Crystal	Symmetry	Case	Functional	Remark	Net p spin on the atom (in its PAW sphere) [electrons]
tetragonal hafnium orthosilicate	No. 141	B–P complex (B$_{\mathrm{Si}}$–P$_{\mathrm{Si}}$), charge -1, spin 1/2, about C1 symmetry, nucleus: O with 1 P at 1.68 Å and 2 Hf at 2.11 to 2.14 Å, 1.68 Å from the atom with the most spin	HSE06	this charge is never the stable one	0.120
monoclinic HfO2	P21/c	Rh on Hf's site, charge 0, spin 1/2, about C1 symmetry, nucleus: O with 1 Rh at 1.91 Å and 2 Hf at 2.09 to 2.16 Å, 1.91 Å from the atom with the most spin	HSE06	-	0.076
monoclinic zirconium dioxide	No. 14	F–Ga complex (F$_{\mathrm{O}}$–Ga$_{\mathrm{Zr}}$), charge +1, spin 1/2, on the O site with 3 Zr at a mean 2.09 Å, about C1 symmetry, nucleus: O with 1 Ga at 1.90 Å and 2 Zr at 2.10 to 2.15 Å, 2.67 Å from the atom with the most spin	HSE06	a lower, rearranged state exists	0.027
alpha-aluminum oxide	No. 167	Hf–O complex (Hf$_{\mathrm{Al}}$–O$_{\mathrm{i}}$), charge +2, spin 1/2, about C1 symmetry, nucleus: O with 3 Al at 1.86 to 2.01 Å and 1 Hf at 1.99 Å, 2.37 Å from the atom with the most spin	HSE06	-	0.025
rutile stannic oxide	No. 136	Al–N complex (Al$_{\mathrm{Sn}}$–N$_{\mathrm{O}}$), charge -1, spin 1/2, about C2v symmetry, nucleus: N with 1 Al at 2.03 Å and 2 Sn at 2.11 Å, part of the defect and with the most spin	HSE06	-	0.585
hexagonal lanthana	-	Al–Sr complex (Al$_{\mathrm{La}}$–Sr$_{\mathrm{La}}$), charge 0, spin 1/2, about C1 symmetry, nucleus: O with 5 La at 2.63 to 2.79 Å and 3 O at 2.74 to 2.98 Å, with the most spin	HSE06	a lower, rearranged state exists	0.664
wurtzite AlN	P63mc	Zn on Al's site next to a vacancy of N, charge -1, spin 1/2, about Cs symmetry, nucleus: N with 4 Al at 1.87 to 1.89 Å, 1.88 Å from the atom with the most spin	HSE06	-	0.027
hexagonal boron nitride	-	Be–Si complex (Be$_{\mathrm{B}}$–Si$_{\mathrm{B}}$), at the measured lattice, charge -1, spin 1/2, about C1 symmetry, nucleus: N with 3 B at 1.44 to 1.45 Å, 3.78 Å from the atom with the most spin	HSE06	this charge is never the stable one	0.004